First-principles data

HSE06+D3 predicts that Bi2OS2 (P4/nmm) has a formation energy from the elements of -0.7 eV atom⁻¹.
r²SCAN+rVV10 predicts that ordered Sn0.4Ge0.6Te (R3m) (temperature: 300) has a κ_ph ∥ c (300 K, BTE, r2SCAN) of 1.15 W m-1 K-1.
hybrid DFT (HSE06) gives Zn3Sr3Sb4 (I-43d) a computed electronic band gap of 0.8 eV.
DFT (r2SCAN) gives GaAgGe2P4 (I-4) a net magnetization of 0.0 Bohr magnetons per atom.